m-hafnium oxide, magnesium-niobium pair (Mg_Hf–Nb_Hf), charge 0, spin 1/2, about C1 symmetry, nucleus: O with 3 Hf at 2.05 to 2.19 Å, 2.63 Å from the atom with the most spin by PBEsol on HSE06 geometries (remark: this charge is never the stable one) => isotropic ¹⁷O hyperfine constant A_iso -10.4 MHz, ¹⁷O anisotropic HFCC A_aniso (A∥ = A_iso + 2A_aniso) -15.1 MHz, spin density integrated over the atom's Voronoi cell 0.096 electrons
monoclinic ZrO2 (P21/c), Li on Zr's site, charge -2, spin 1/2, about C1 symmetry, nucleus: O with 3 Zr at 2.03 to 2.18 Å, 2.85 Å from the atom with the most spin by r2SCAN on HSE06 geometries (remark: this charge is never the stable one; in a test radical the isotropic part was over 25% off the all-electron value) => isotropic ¹⁷O hyperfine constant A_iso -7.80 MHz, ¹⁷O anisotropic HFCC A_aniso (A∥ = A_iso + 2A_aniso) -7.13 MHz
alpha-alumina, hafnium-lanthanum pair (Hf_Al–La_Al), charge 0, spin 1/2, about C3 symmetry, nucleus: O with 3 Al at 1.84 to 1.98 Å and 1 Hf at 2.06 Å, 2.06 Å from the atom with the most spin, mean of 3 alike by PBEsol on HSE06 geometries => isotropic ¹⁷O hyperfine constant A_iso 1.63 MHz, ¹⁷O anisotropic HFCC A_aniso (A∥ = A_iso + 2A_aniso) -2.48 MHz, ¹⁷O CQ 2.43 MHz, spin density integrated over the atom's Voronoi cell 0.032 electrons
hexagonal lanthanum oxide, aluminum-yttrium pair (Al_La–Y_La), charge -1, spin 1/2, about Cs symmetry, nucleus: O with 1 Y at 2.20 Å and 3 La at 2.34 to 2.43 Å, 2.2 Å from the atom with the most spin, mean of 2 alike by HSE06 => isotropic ¹⁷O hyperfine constant A_iso -3.52 MHz, ¹⁷O anisotropic HFCC A_aniso (A∥ = A_iso + 2A_aniso) -4.29 MHz, ¹⁷O CQ 0.79 MHz, η_EFG 0.38, spin density integrated over the atom's Voronoi cell 0.072 electrons, net p-electron spin within the atom's projector augmented-wave sphere 0.017 electrons
HfSiO4 (hafnium silicate) (I41/amd), phosphorus-silicon pair (P_Si–Si_Hf), charge 0, spin 1/2, about C1 symmetry, nucleus: O with 1 Si at 1.59 Å and 1 Hf at 2.09 Å, 2.69 Å from the atom with the most spin by PBEsol on HSE06 geometries => isotropic ¹⁷O hyperfine constant A_iso -53.2 MHz, ¹⁷O anisotropic HFCC A_aniso (A∥ = A_iso + 2A_aniso) -5.29 MHz, ¹⁷O CQ -2.36 MHz, spin density integrated over the atom's Voronoi cell 0.052 electrons
low quartz (silica), tin-copper pair (Sn_Si–Cu_i), charge 0, spin 1/2, about C1 symmetry, nucleus: O with 2 Si at 1.61 to 1.62 Å, 3.2 Å from the atom with the most spin by PBEsol on HSE06 geometries (remark: this charge is never the stable one) => isotropic ¹⁷O hyperfine constant A_iso -31.3 MHz, ¹⁷O anisotropic HFCC A_aniso (A∥ = A_iso + 2A_aniso) -3.29 MHz, ¹⁷O CQ -5.30 MHz, spin density integrated over the atom's Voronoi cell 0.052 electrons
tetragonal strontium titanate, substitutional ruthenium impurity at the titanium site, charge -1, spin 1/2, about C4h symmetry, nucleus: O with 2 Ti at 1.93 to 1.99 Å and 2 Sr at 2.67 to 2.68 Å, 4.47 Å from the atom with the most spin, mean of 4 alike by DD-PBE0 on HSE06 geometries (remark: some of the distortion may be the host's own) => isotropic ¹⁷O hyperfine constant A_iso -0.46 MHz, ¹⁷O anisotropic HFCC A_aniso (A∥ = A_iso + 2A_aniso) -0.62 MHz, ¹⁷O CQ -1.01 MHz, spin density integrated over the atom's Voronoi cell 0.003 electrons
monoclinic gallium oxide, iron-germanium pair (Fe_Ga–Ge_Ga), charge 0, spin 2, on the Ga site with 4 O at a mean 1.84 Å and the Ga site with 6 O at a mean 2.00 Å, about C1 symmetry, nucleus: O with 2 Ga at 1.81 Å and 1 Fe at 2.00 Å, 2.0 Å from the atom with the most spin by HSE06 => isotropic ¹⁷O hyperfine constant A_iso -13.3 MHz, ¹⁷O anisotropic HFCC A_aniso (A∥ = A_iso + 2A_aniso) -1.17 MHz, ¹⁷O CQ 5.87 MHz, η_EFG 0.42, spin density integrated over the atom's Voronoi cell 0.059 electrons, local s-channel spin population (PAW-sphere projection) 0.006 electrons
α-quartz germanium dioxide, substitutional hafnium impurity at the germanium site, charge +1, spin 1/2, about C1 symmetry, nucleus: O with 1 Ge at 1.85 Å and 1 Hf at 2.11 Å, with the most spin by PBEsol on HSE06 geometries => isotropic ¹⁷O hyperfine constant A_iso -16.2 MHz, ¹⁷O anisotropic HFCC A_aniso (A∥ = A_iso + 2A_aniso) -69.9 MHz, ¹⁷O CQ -5.39 MHz, spin density integrated over the atom's Voronoi cell 0.483 electrons
periclase (magnesium oxide), gallium-vacancy pair (Ga_Mg–V_O), charge 0, spin 1/2, about C4v symmetry, nucleus: O with 6 Mg at 2.10 to 2.11 Å, 4.51 Å from the atom with the most spin, mean of 4 alike by HSE06 => isotropic ¹⁷O hyperfine constant A_iso -28.2 MHz, ¹⁷O anisotropic HFCC A_aniso (A∥ = A_iso + 2A_aniso) -2.94 MHz, spin density integrated over the atom's Voronoi cell 0.023 electrons, local s-channel spin population (PAW-sphere projection) 0.003 electrons, net p-electron spin within the atom's projector augmented-wave sphere 0.013 electrons
InGaZnO4 (IGZO) (P2/m), substitutional rhodium impurity at the gallium site, Ga and Zn ordered in rows, charge 0, spin 1, about Cs symmetry, nucleus: O with 1 Ga at 1.87 Å, 2 Zn at 1.97 to 2.25 Å and 1 Rh at 2.05 Å, 2.05 Å from the atom with the most spin, mean of 2 alike by r2SCAN on HSE06 geometries (remark: in a test radical the isotropic part was over 25% off the all-electron value) => isotropic ¹⁷O hyperfine constant A_iso -33.1 MHz, ¹⁷O anisotropic HFCC A_aniso (A∥ = A_iso + 2A_aniso) -6.47 MHz
ordered Hf0.5Zr0.5O2 (Pc), lanthanum-vacancy pair (La_Hf–V_O), polar orthorhombic phase, Hf and Zr in alternate (001) planes, charge -2, spin 1/2, on the O site with 2 Hf and 1 Zr at a mean 2.11 Å, about C1 symmetry, nucleus: O with 2 Hf at 2.12 to 2.23 Å and 2 Zr at 2.17 to 2.19 Å, 2.19 Å from the atom with the most spin by DD-PBE0 on HSE06 geometries => isotropic ¹⁷O hyperfine constant A_iso -5.51 MHz, ¹⁷O anisotropic HFCC A_aniso (A∥ = A_iso + 2A_aniso) -4.44 MHz, ¹⁷O CQ 1.01 MHz, spin density integrated over the atom's Voronoi cell 0.057 electrons
bixbyite In2O3 (Ia-3), N on O's site next to Sn on In's site, charge +1, spin 1/2, on the In site with 6 O at a mean 2.18 Å, about C1 symmetry, nucleus: O with 1 Sn at 2.11 Å and 3 In at 2.21 to 2.29 Å, 2.82 Å from the atom with the most spin by r2SCAN on HSE06 geometries (remark: in a test radical the isotropic part was over 25% off the all-electron value) => isotropic ¹⁷O hyperfine constant A_iso -9.44 MHz, ¹⁷O anisotropic HFCC A_aniso (A∥ = A_iso + 2A_aniso) -8.03 MHz
bixbyite yttrium oxide, nitrogen-hydrogen pair (N_O–H_i), charge +1, spin 1/2, about C1 symmetry, nucleus: O with 4 Y at 2.17 to 2.35 Å, 4.6 Å from the atom with the most spin by HSE06 (remark: this charge is never the stable one) => isotropic ¹⁷O hyperfine constant A_iso -2.32 MHz, ¹⁷O anisotropic HFCC A_aniso (A∥ = A_iso + 2A_aniso) -2.06 MHz, ¹⁷O CQ -0.76 MHz, η_EFG 0.71, spin density integrated over the atom's Voronoi cell 0.011 electrons, net p-electron spin within the atom's projector augmented-wave sphere 0.010 electrons